| formula | system | functional | remark | energy of the molecule beside the bond before it reacts (relative to the free gas and the empty glass) [eV] |
|---|---|---|---|---|
| CaMgSi2O6 in the amorphous state | reaction Si-O + H2O → Si-OH + H-O of one molecule with one Si-O bond, at one 1.59 Å bond picked as typical, with the attacked Si bonded to 4 O, and the leaving O to 1 Si and 2 Ca at angles of 129° and 130° to the bond | r2SCAN on r2SCAN+rVV10 geometries | not checked against measurements; a learned potential made the glass; other bonds change too; the search is unsure in glasses with a metal | -0.73 |
| hydrogenated amorphous silicon carbonitride (a-SiCN:H, 39 at.% H, Si36N22C28H54 cell) | reaction Si-CH3 + HCl → Si-Cl + CH4 of one molecule with one Si-CH3 bond, at one 1.86 Å bond picked as typical, with the attacked Si bonded to 2 N and 2 C, and the leaving C to 3 H and 1 Si at angles of 110°, 110° and 113° to the bond | rev-vdW-DF2 on r2SCAN+rVV10 geometries | not checked against measurements; the glass is a bond-switching model | -0.17 |
| amorphous SiBCN containing 8 atomic percent hydrogen (modeled as Si28B24N54C8H10) | reaction B-N + H2 → B-H + H-N of one molecule with one B-N bond, at one 1.44 Å bond picked for a low product, with the attacked B bonded to 2 N and 1 C, and the leaving N to 1 H and 2 B at angles of 104° and 114° to the bond | rev-vdW-DF2 on r2SCAN+rVV10 geometries | not checked against measurements; the glass is a bond-switching model; this glass's gap and easiest reactions may be those of defects | 0.06 |
| silicon-rich amorphous SiN:H containing 13 at.% hydrogen (modeled as Si52N56H16) | reaction Si-H + HF → Si-F + H2 of one molecule with one Si-H bond, at one 1.48 Å bond picked as typical, with the attacked Si bonded to 1 H and 3 N, and the leaving H to 1 Si | r2SCAN+rVV10 | not checked against measurements; the glass is a bond-switching model | -0.47 |
| Al2O3 in the amorphous state | reaction Al-O + H2O → Al-OH + H-O of one molecule with one Al-O bond, at one 1.95 Å bond picked as typical, with the attacked Al bonded to 5 O, and the leaving O to 3 Al at angles of 98° and 121° to the bond | rev-vdW-DF2 on r2SCAN+rVV10 geometries | not checked against measurements; a learned potential made the glass; other bonds change too; the search is unsure in glasses with a metal; includes a lasting rearrangement of the glass | 0.15 |
| organosilicate glass (SiCOH) with one methyl group to each Si (modelled as Si22C22O33H66) | reaction Si-CH3 + HCl → Si-Cl + CH4 of one molecule with one Si-CH3 bond, at one 1.85 Å bond picked for a low transition state, with the attacked Si bonded to 2 O and 2 C, and the leaving C to 3 H and 1 Si at angles of 111°, 111° and 113° to the bond | r2SCAN+rVV10 | not checked against measurements; the glass is a bond-switching model | -0.35 |
| amorphous Si4O5N2 | reaction Si-O + H2O → Si-OH + H-O of one molecule with one Si-O bond, at one 1.62 Å bond picked as typical, with the attacked Si bonded to 4 O, and the leaving O to 2 Si at an angle of 128° to the bond | r2SCAN on r2SCAN+rVV10 geometries | not checked against measurements; a learned potential made the glass | -0.27 |
| a-SiN:H ([H] = 20 at.%, cell composition Si44N62H26) | reaction Si-H + HBr → Si-Br + H2 of one molecule with one Si-H bond, at one 1.48 Å bond picked as typical, with the attacked Si bonded to 2 H and 2 N, and the leaving H to 1 Si | PBE0-D3(BJ) on r2SCAN+rVV10 geometries | not checked against measurements; the glass is a bond-switching model | 1.43 |
| a-SiOC (9 at.% C, H-free, Si42C10O64 supercell) | reaction Si-C + NH3 → Si-NH2 + H-C of one molecule with one Si-C bond, at one 2.05 Å bond picked for a low transition state, with the attacked Si bonded to 2 O and 2 C, and the leaving C to 4 Si at angles of 100°, 101° and 113° to the bond | r2SCAN on r2SCAN+rVV10 geometries | not checked against measurements; the glass is a bond-switching model | -0.44 |
| GeSe2 in the amorphous state | reaction Se-Se + HF → Se-F + H-Se of one molecule with one Se-Se bond, at one 2.41 Å bond picked for a low transition state and for a low product, with the attacked Se bonded to 1 Ge and 1 Se, and the leaving Se to 1 Ge and 1 Se at an angle of 86° to the bond | rev-vdW-DF2 on r2SCAN+rVV10 geometries | not checked against measurements; a learned potential made the glass | -0.51 |
| organosilicate glass (SiCOH) with two methyl groups to three Si (modelled as Si27C18O45H54) | reaction Si-O + H2S → Si-SH + H-O of one molecule with one Si-O bond, at one 1.63 Å bond picked as typical, with the attacked Si bonded to 3 O and 1 C, and the leaving O to 2 Si at an angle of 148° to the bond | PBE0-D3(BJ) on r2SCAN+rVV10 geometries | not checked against measurements; the glass is a bond-switching model | -0.04 |
| a-SiC:H with 42 at.% H (modeled as Si40C44H60) | reaction Si-Si + H2O → Si-OH + H-Si of one molecule with one Si-Si bond, at one 2.31 Å bond picked as typical, with the attacked Si bonded to 1 H, 2 C and 1 Si, and the leaving Si to 2 C and 2 Si at angles of 103°, 113° and 114° to the bond | r2SCAN+rVV10 | not checked against measurements; the glass is a bond-switching model | -0.27 |
| SiO2 in the amorphous state | reaction Si-O + H2 → Si-H + H-O of one molecule with one Si-O bond, at one 1.64 Å bond picked for a low product, with the attacked Si bonded to 4 O, and the leaving O to 2 Si at an angle of 157° to the bond | r2SCAN on r2SCAN+rVV10 geometries | not checked against measurements; a learned potential made the glass | 0.20 |
| 7 at.% F-doped silica glass (SiOF) modeled as Si36F8O68 | reaction Si-F + HBr → Si-Br + HF of one molecule with one Si-F bond, at one 1.57 Å bond picked as typical, with the attacked Si bonded to 1 F and 3 O, and the leaving F to 1 Si | r2SCAN+rVV10 | not checked against measurements; the glass is a bond-switching model | -0.41 |
| SiO2 glass with six Si atoms per OH group (represented by Si36O75H6) | reaction Si-OH + HCl → Si-Cl + H2O of one molecule with one Si-OH bond, at one 1.61 Å bond picked for a low transition state, with the attacked Si bonded to 4 O, and the leaving O to 1 H and 1 Si at an angle of 125° to the bond | r2SCAN+rVV10 | not checked against measurements; the glass is a bond-switching model | -0.32 |
| Ga2O3 in the amorphous state | reaction Ga-O + H2O → Ga-OH + H-O of one molecule with one Ga-O bond, at one 1.84 Å bond picked as typical, with the attacked Ga bonded to 5 O, and the leaving O to 3 Ga at angles of 99° and 129° to the bond | r2SCAN+rVV10 | not checked against measurements; a learned potential made the glass; other bonds change too; the search is unsure in glasses with a metal | -0.87 |